r2SCAN+rVV10 with HSE06 band edges run on I4/mmm La2BiO2(103) deposited on P-4m2 AlInP2(100) [zincblende (110)] (remark: this method failed a lab check: a barrier's change between two metals on one substrate) finished: Schottky barrier to the conduction band = 1.25 eV, Schottky barrier to the valence band = 0.93 eV
r2SCAN+rVV10 with HSE06 band edges run on I4/mmm Sr4As2O(110)/C2/c LaNbO4(22-1) stack finished: VBO (Sr4As2O relative to LaNbO4) = 4.25 eV, CBO (Sr4As2O relative to LaNbO4) = 0.74 eV
r2SCAN+rVV10 run on Fm-3m CaF2(111) on Fm-3m Cu(111) (remark: an idealized interface; this method failed its lab check) finished: relaxed-ion A/C of the interface = -1.3 m²/F, relaxed-ion EOT penalty = -0.5 Å
a dielectric-dependent hybrid + SOC run on interface of YScO3 with Sr0.5Ca0.5ZrO3, coherently strained to (001)-oriented YScO3 (remark: this method failed a lab check: barrier for electrons) finished: CBO (Sr0.5Ca0.5ZrO3 relative to YScO3) = -1.431 eV
r2SCAN meta-GGA run on Ga substituting for Ge at the NiGe(001)/Ge(001) interface, 1.03×10¹⁴/cm² (remark: the Fermi level reaches a band edge; an idealized interface; this method failed its lab check) finished: electron barrier change due to interface doping, ΦBn(doped) − ΦBn(clean) = -0.01 eV
r2SCAN+rVV10 run on I-42d CuInS2(110)/I-42d CuAlSe2(110) stack, lattice match 2 finished: VBO (CuInS2 relative to CuAlSe2) = -0.03 eV
r2SCAN+rVV10 with HSE06 band edges run on I4/mmm Ba2PbO4(112) on P-6m2 InSe(0001) finished: VBO (Ba2PbO4 relative to InSe) = -0.70 eV, CBO (Ba2PbO4 relative to InSe) = 0.61 eV
r2SCAN+rVV10 run on Cm ScAl3N4(010) on monolayer MoS2 (remark: this method missed its lab check) finished: zero-frequency relative permittivity of the film's bulk crystal in the out-of-plane direction = 9.08, bulk high-frequency dielectric constant of the film material along the film normal = 4.82
r2SCAN meta-GGA run on NbPt2/SiGe(001) finished: interface energy = 0.33 J m-2
r2SCAN+rVV10 with HSE06 band edges run on Ta3N5(110) covered by Nb(110) finished: Schottky barrier to the conduction band = 0.24 eV
r2SCAN+rVV10 run on F-43m ScAuSn(110)/I4/mmm Sr2TiO4(001) interface finished: work of separation W_sep = 1.24 J m-2, shortest interatomic distance across the interface = 1.88 Å, interfacial dipole = 3.14 eV
r2SCAN with hybrid band edges run on amorphous Lu2O3 on 4H-SiC (remark: a learned potential made the glass) finished: valence-edge offset (hole barrier) = 2.38 eV
r2SCAN with hybrid band edges run on Ga0.9Mg0.1O1.45/4H-SiC stack (remark: a learned potential made the glass) finished: valence-edge offset (hole barrier) = 2.507 eV
r2SCAN meta-GGA run on RhRu deposited on Al2O3 (remark: a learned potential made the glass) finished: Φm of the separated electrode = 4.655 eV, unrelaxed work of adhesion = 1.411 J m-2
r2SCAN+rVV10 run on R-3m YOF(0001)/P21/m ZrS3(001) interface finished: work of separation W_sep = 0.25 J m-2, shortest interatomic distance across the interface = 2.93 Å, interfacial dipole = 0.04 eV
r2SCAN+rVV10 with HSE06 band edges run on Fm-3m Rh(111) deposited on P-3m1 CaZn2P2(0001) (remark: this method failed a lab check: a barrier's change between two metals on one substrate) finished: Schottky barrier to the conduction band = 0.60 eV, Schottky barrier to the valence band = 0.90 eV